Computed values

A neutral vacancy on the silver sublattice (VAg) in Ni4AgAl5 [P4/mmm] (40-atom cell) was studied in MS0, where its DOS within ~0.4 eV of E_F equals 0.363 states/eV per atom. Within PBEsol, a neutral boron interstitial (B_i) in Ti3ZnCN [P-3m1] (48-atom cell, from the pure elements) is found to have a formation energy of -0.59 eV. Within HISS, Zn8InGa3Mg4 [P-1] is found to have a V/N of 17.6 Å³/atom. Within PBEsol, NiRh7Pd2 [C2] is found to have a theoretical band gap of 0.00 eV. Within r2SCAN, the (001) surface of Gd2S3 [Pnma] (7.5 Å film) is found to have an EA of 5.10 eV. Tungsten substituting for calcium (WCa) in cubic antiperovskite Ca3GeO (1 in 24) was studied in HSE06, where its net spin magnetic moment per cell equals 4 μB. Within PBEsol, Fe6Ge2P [P-62m] is found to have a bulk modulus K of 206 GPa. Within HSEsol, Sn4GeTe5(110) surface [I4] (13.9 Å film) (remark: doubtful: the k-mesh, or the interpolation on it, may be too coarse) is found to have a theoretical minimum direct band gap of 1.223 eV. Within PBEsol, tellurium substituting for selenium (TeSe) (3-fold site) in a sheet of SbSe2 (1 in 48) is found to have an a-axis length of 4.047 angstrom, a cell parameter along the b axis of 15.32 angstrom, a geometric thickness (center to center of the outermost atoms) of 3.483 angstrom, an average distance from the impurity site to the 3 nearest atoms of 2.957 angstrom and a ΔA_atom/A_atom of 0.191 %. Within r2SCAN, MgSc4RuGa2 [R-3m] is found to have an a-axis length of 4.740 angstrom and a c of 23.15 angstrom. The (001) surface of EuIrSn2 [Cmcm] (3.7 Å film) was studied in HISS, where its magnetic moment per atom equals 1.92 μB per atom. A neutral vacancy on the platinum sublattice (VPt) (next to 10 Fe and 2 Mn) in MnFe8Pt3 [Cmmm] (24-atom cell) was studied in r2SCAN (remark: not the ground state), where its DOS within ~0.4 eV of E_F equals 0.731 states/eV per atom, its spin polarisation in the vicinity of the Fermi level equals -65.33 %, its net spin magnetic moment per cell equals 57.95 μB and its largest local spin magnetic moment μ_spin equals 3.798 μB. Within HSE12s, YCo4Sn2Ge4(100) surface [I-42m] (9.8 Å film) is found to have a DOS within ~0.2 eV of E_F of 0.236 states/eV per atom. Within HSE12s, lutetium substituting for scandium (LuSc) in K2ScRuO6 [Fm-3m] (1 in 4) (remark: doubtful: the cells may be in different spin or electronic states, so their differences needn't come from the stated change) is found to have a DOS within ~0.4 eV of E_F of 0.304 states/eV per atom. Within rVV10, a sheet of GeTiSe3 [R-3] (1 layer) is found to have a work function Φ of 4.81 eV. Within r²SCAN+D3(BJ)-ATM, neutral interstitial oxygen (O_i) in Sc4O [Pm-3m] (35-atom cell, O-rich) (remark: doubtful: it includes the strain energy of another functional's geometry) is found to have a formation energy of -6.70 eV.